First-principles data

A Fe substitutional on Zn (Fe_Zn) (site 1 of 2) in MgZn4O5 (space group #44) (with 25% iron) was studied in DFT (PBEsol) (remark: doubtful: the moment doesn't fit the electron count, so bands are partly filled on this k-mesh), where its total spin magnetic moment of the cell equals 4.152 μB and its largest atomic spin magnetic moment equals 3.221 μB.
A Pb substitutional on Ga (Pb_Ga) in ScIn2GaO6 (space group #146) (substitution level 1/4) was studied in revPBE, where its total spin magnetic moment of the cell equals 0.926 μB and its largest atomic spin magnetic moment equals 0.219 μB.
Within DFT (PBE), the neutral N vacancy (V_N) (site 4 of 4) in GeSi2N4 (space group #11) (supercell of 28 atoms) (remark: doubtful) is found to have a total spin magnetic moment of the cell of 0.499 μB and a largest atomic spin magnetic moment of 0.086 μB.
Within DFT (PBE), Bi substituting for Ti in ilmenite-type ZnTiO3 (space group R-3) (1 in 8) is found to have a total spin magnetic moment of the cell of 1 μB and a largest atomic spin magnetic moment of 0.145 μB.
Within DFT (PBEsol), the neutral Hf vacancy (V_Hf) in monoclinic hafnium oxide (supercell of 24 atoms) is found to have a total spin magnetic moment of the cell of 4 μB and a largest atomic spin magnetic moment of 0.647 μB.
Within PW91, a Sb substitutional on Cd (Sb_Cd) (4-fold site) in Cd2AsBr (space group #156) (substitution level 1/18) (remark: doubtful: the moment doesn't fit the electron count, so bands are partly filled on this k-mesh) is found to have a total spin magnetic moment of the cell of 2.002 μB and a largest atomic spin magnetic moment of 0.498 μB.
An In substitutional on Sn (In_Sn) in TiSn2Se6 (space group #164) (with 12.5% indium) was studied in DFT-LDA (remark: doubtful: the moment doesn't fit the electron count, so bands are partly filled on this k-mesh), where its total spin magnetic moment of the cell equals 0.731 μB and its largest atomic spin magnetic moment equals 0.122 μB.
Within DFT-LDA, the neutral As vacancy (V_As) (next to 3 Al and 1 Ga) in CuPt-ordered GaAlAs2 (supercell of 28 atoms) (remark: doubtful) is found to have a total spin magnetic moment of the cell of 0.468 μB and a largest atomic spin magnetic moment of 0.108 μB.